At the r2SCAN meta-GGA level, hydrogen interstitial (H_i) in a-In-Ga-Zn-O with In:Ga:Zn = 2:2:1 (O-In3Zn1 sites, averaged) (remark: a learned potential made the glass; not checked against measurements) shows a site energy relative to the O-site mean in charge state +1 of -0.01 eV.
At the r2SCAN-D4//ωB97X-D3(BJ) level, gaseous SnHMe (name: hydrido(methyl)tin) (remark: not checked against measurements) shows an IP_vert of 8.29 eV, an adiabatic IP (cation undergoes rearrangement) of 7.22 eV, a vertical first electron affinity of 1.01 eV, an AEA of 1.09 eV and a vertical electron detachment energy of the anion of 1.09 eV.
At the r2SCAN+rVV10 level, the reaction Si-CH3 + H2S → Si-SH + CH4 of one molecule with one Si-CH3 bond in hydrogenated amorphous silicon carbon nitride (SiCN:H) with 39 at.% H (model composition Si36N22C28H54) (attack on Si bonded to 2 N and 2 C, cleaving one 1.87 Å bond to C that carries 3 H and 1 Si, at 109°, 110° and 114° to that bond, site chosen for low product energy) (remark: the glass is a bond-switching model; other bonds change too) shows a ZPE correction to the barrier measured from the separated reactants (free gas and empty glass) of -0.02 eV.
According to ωB97M-V/SMD//B3LYP-D4, the reaction SiH2(OH)-Si(OH)3 + H2O (Si-Si cleavage, aqueous, Si cluster model) (associative reaction in pure water with 3 more waters included explicitly) (remark: this method missed its lab check) has a gas-phase ΔEel part of the activation Gibbs energy at 25 °C of 43.3 kJ/mol, a ΔΔG‡_solv (continuum model, 25 °C) of 8.3 kJ/mol, a ΔZPE‡ at 25 °C of 8.9 kJ/mol, a ΔH_therm contribution to ΔG‡(25 °C) of -4.7 kJ/mol and a contribution of the entropy of activation to ΔG‡ at 25 °C (−TΔS‡) of 53.2 kJ/mol.
At the optB88-vdW//r2SCAN+rVV10 level, tetrakis(dimethylamido)hafnium adsorbed on a full inhibitor layer of bis(dimethylamino)dimethylsilane (bound by SiMe2(NMe2)2 → SiC6H17N2* + ½ H2; 1.2 per nm²) on clean Pt(111) (cell footprint 1.67 nm²) (remark: not checked against measurements) shows an energy of molecular adsorption, with negative values meaning bound of -1.31 eV.
At the DFT-LDA level, Pca21-phase ZrO2 with silicon on 3.12% of its cation sites and charge-uncompensated vacancies on 3.12% of its O sites (mechanically free, single SQS configuration Zr31SiO62, uniform polarization flip, spacer layers turn polar and polar layers turn into spacers) (remark: the same calculation in r2SCAN+rVV10 missed its lab check; real films switch at far lower fields) shows an intrinsic coercive field for forward switching, from the steepest slope of the energy path of 10.0 MV/cm and an intrinsic coercive field for backward switching, from the steepest slope of the energy path of 7.1 MV/cm.
At the HSE06 on r2SCAN+rVV10 geometries level, monoclinic (P21/c) ZrO2 with uncompensated vacancies on 1.56% of the O sites (stress-free, Zr32O63 cell) (remark: not checked against measurements) shows a calculated band gap Eg (counting any defect levels) of 2.2 eV.
According to ωB97X-D3(BJ), the transition state of the gas-phase reaction MoCl5 + Si(OH)(OSiH3)3 → Mo(OSi(OSiH3)3)Cl4 + HCl (doublet path; second reactant: a molecular model of a lone silanol; surface modeled: silica) has a d(Mo–Cl) of the breaking bond of 2.62 Å, a Mayer bond order of the breaking Mo–Cl bond of 0.59, a d(H–O) of the breaking bond of 1.28 Å, a Mayer bond order of the breaking H–O bond of 0.30, an interatomic distance R(Mo-O) of the incipient bond of 1.97 Å and a Mayer bond order of the incipient Mo···O bond of 0.66.
According to r2SCAN meta-GGA, Si3Ge (P-4m2) with Sb on 4.17% of the Si sites (1.5×10²¹ cm⁻³) (ordered alloy, periodic array of neutral dopants, site beside 2 Si and 2 Ge, at the undoped r2SCAN lattice, site symmetry mm2) (remark: not checked against measurements; another form is close in energy, and other methods may prefer it) has a change in Fermi level penetration into the conduction band caused by the spin–orbit interaction (undoped host, rigid-band model, matched electron concentration) of 0.000 eV.
According to transition-state theory on HSE06-D3(BJ)//r2SCAN+rVV10, (cyclopentadienyl)tris(dimethylamido)hafnium adsorbed on a full inhibitor layer of methanesulfonic acid (bound by MeSO3H + OH* → CH3SO3* + H2O; 4.2 per nm²) on amorphous HfO2 with 6.7×10¹⁴ OH/cm² (cell footprint 1.19 nm²) (remark: not checked against measurements; one patch of a glass that a learned potential made; with estimated vibrations) has an Arrhenius E_des for intact molecular desorption at 250 °C of 0.76 eV, a log10 of the molecular desorption rate constant in s⁻¹ at 150 °C of 10.0, a log10 of the molecular desorption rate constant in s⁻¹ at 250 °C of 11.8 and a log10 of the molecular desorption rate constant in s⁻¹ at 350 °C of 13.0.
According to PBEsol ΔSCF on r2SCAN+rVV10 geometries, a surface Ni atom (bonded to 4 Si, and to O of the adsorbate; level with the adsorbate-free surface's top heavy atom) beside reacted O3 (split into O (on Si) and 2 × O (on Ni and Si)) on clean (010) face of orthorhombic NiSi (Pnma, shortest axis b) (surface concentration Γ = 0.89 nm⁻²) (remark: its lab check passed, but had no case like this; the thin slab distorts; the surface is metastable, as it has a lower form; other products may be lower) has an EB(Ni 2p3/2) − EB(substrate Ni 2p3/2) of -1.14 eV.
At the optB88-vdW//rev-vdW-DF2 level, CH3NC(CH3)NC* → CH2NC(CH3)NC* + H* on Ru(10-15) (remark: the same calculation in rev-vdW-DF2 missed its lab check) shows a barrier height from the adsorbed reactant to the transition state of 0.51 eV.
At the PBEsol ΔSCF on r2SCAN geometries level, fluorine incorporated on the carbon sublattice neighboring boron incorporated on the silicon sublattice (F_C–B_Si) in 4H-carborundum (4H polytype, charge +2, on the Si site with 4 C at 1.88 to 1.89 Å and the C site with 4 Si at 1.88 to 1.90 Å, atom: F with 3 Si at 1.93 to 2.33 Å, part of the defect) (remark: such values missed their lab check, which had only other elements) shows a F 1s core-level binding energy shift relative to substitutional F on the C site in charge state +1 of 0.49 eV.
According to transition-state theory on rev-vdW-DF2//r2SCAN+rVV10, the reaction HfCp(OMe)3 → Hf(C5H5)(OMe)2* + OMe* (HfCp(OMe)3 = (cyclopentadienyl)trimethoxohafnium) on amorphous Al2O3 with 7.2 OH per nm² (1.11 nm² cell, gas at 10 Pa) (remark: this method missed its lab check on sticking probabilities; a lower path may exist; crowded by its periodic images; one patch of a glass that a learned potential made; the product can fall back, so it assumes a further step that takes 1 s; the slab has a lower form; with estimated vibrations) has a log10(net TOF / s⁻¹) at 150 °C, without competing reactions of -5.0, a log10(net TOF / s⁻¹) at 250 °C, without competing reactions of -7.6, a log10(net TOF / s⁻¹) at 350 °C, without competing reactions of -9.4 and a log10(net TOF / s⁻¹) at 450 °C, without competing reactions of -10.7.
At the r2SCAN+rVV10//rev-vdW-DF2 level, the (102) surface of RhSi (Pnma) (outer planes as cut: Si/Rh/Si/Rh at depths of 0.0/0.1/0.4/0.9 Å, axes: 5.6 × 3.1 × 6.4 Å) (remark: not checked against measurements) shows an E_vac − EF of 4.9 eV.
According to HSE06 hybrid DFT, In on Al's site near the interface of amorphous Al2O3 on amorphous InGaZn4O7 (5.3 Å into the amorphous Al2O3 from interface 1, at a site bonded to 4 O, Fermi level at the VBM of amorphous InGaZn4O7, against tetragonal In and fcc Al) (remark: one site in one model; a hybrid's energy for a metal is a doubtful reference; not checked against measurements) has a formation energy of the defect with charge q = 0 of 4.36 eV.
According to ωB97M-V without VV10//ωB97X-D3(BJ), gaseous Al(iPr)2 (name: diisopropylaluminium) has a μ of 0.36 D.
At the rev-vdW-DF2 level, interstitial hydrogen just below the iridium (111) surface (weakest-bound of 6 H_ads per cell (10.3 nm⁻²) taken to its lowest-energy H_sub site ≤ 2.15 Å deep, the rest remaining H_ads) (remark: metastable, as a structure with another adatom moved lies lower) shows a lowest of three vibrational eigenfrequencies with only the H atom free to move of 626 cm-1, a middle of the three vibrational frequencies of H (host atoms fixed) of 790 cm-1 and a ν_max(H) (highest of 3 modes, fixed host) of 1525 cm-1.
According to LAK with a full core hole on r2SCAN geometries, an O atom (neighbours Ga at 1.92 Å (which has 4 O), Ga at 1.94 Å (4 O), Zn at 2.00 Å (3 O), Zn at 2.34 Å (4 O); 2.68 Å from the defect) at an O vacancy (charge 0; the missing O was bonded to 2 In and 2 Zn; nearest metals In at 1.7 Å, Zn at 1.9 Å, In at 2.1 Å, Zn at 2.1 Å and Ga at 3.4 Å) in InGaZnO4 in a low-density amorphous state at 5.24 g/cm³ (broadening of 1 eV, energy axis shifted so the ZnO peak matches experiment) (remark: not checked against measurements; a learned potential made the glass) has a peak absorption cross section at the oxygen K edge (1st peak out of 2) of 1.37 Mb and an oxygen K-edge photoabsorption cross section at peak 2 of 2 of 0.56 Mb.
At the r2SCAN meta-GGA level, a Ga atom (with a share of the trapped electrons; neighbours O at 1.83, 1.91 and 1.93 Å; nearest metal In at 2.75 Å; 2.83 Å from the defect) at interstitial H (charge -1; as a hydroxyl; nearest metals In at 2.6 Å, Ga at 2.8 Å, Ga at 2.8 Å, In at 2.9 Å and Ga at 3.0 Å) in amorphous indium gallium oxide with an atomic In:Ga ratio of 3:1 (remark: such values missed their lab check; a learned potential made the glass; it may ionize in a larger cell; metals trap two of the electrons, and in HSE06 such forms are almost never as stable as charge +1; the sign means little, as η is near 1) shows a ⁷¹Ga C_Q of -14.5 MHz and an asymmetry parameter of the nuclear quadrupole interaction of 0.87.
According to r2SCAN+rVV10 on rescaled rev-vdW-DF2 geometries, N_Ti defect at a depth of 1.3 Å in Si-terminated C49-TiSi2(021) (axes a < c < b, N relaxes off the site) (remark: the same calculation in rev-vdW-DF2 missed its lab check on pure metals; the real surface would probably be partly covered by its own adatoms; a host atom moved far off its site) has a reaction energy of N-for-Ti substitution by NH3 gas, with 3/2 H2(g) and solid Ti as by-products of 2.72 eV and an energy change on moving the impurity to this site from an equivalent site 4.5 Å below the surface of -1.29 eV.
According to r2SCAN+rVV10, halite-type Ga0.75Sc0.25N with boron replacing 12.5% of the host cations (σ = 0, single SQS configuration, Ga30Sc12B6N48) (remark: this method missed its lab check) has an energy relative to the wurtzite-type (B4) structure of 417.6 meV per formula unit.
According to r2SCAN+rVV10 on rescaled rev-vdW-DF2 geometries, a single hafnium solute atom on a substitutional site 4.1 Å below the (111) surface of copper (remark: the same calculation in rev-vdW-DF2 missed its lab check on pure metals) has a reaction energy ΔE for host + Hf(s) → Hf-substituted host + Cu(s) of 0.45 eV.
According to r2SCAN+rVV10, an unsupported 6-cation-layer HfO2 (101) slab cleaved from the tetragonal P42/nmc phase (indexed with a = 3.6 Å, b = 3.6 Å, c = 5.2 Å, no adsorbates, Y-doped in the first cation layer, 2 Y on Hf sites and 1 O vacancy per 45 Å² cell) (remark: not checked against measurements; the doped film is only metastable) has a mean effective co-ordination number of yttrium of 6.4, an average Y–ligand distance in the first coordination shell of 2.338 Å, a mean QTAIM charge of Y of 2.26 e, a distance between the two closest Y atoms of 3.50 Å, a nearest oxygen vacancy–yttrium distance of 4.05 Å and a mean bond-vector change far from the dopant atoms of 0.02 Å.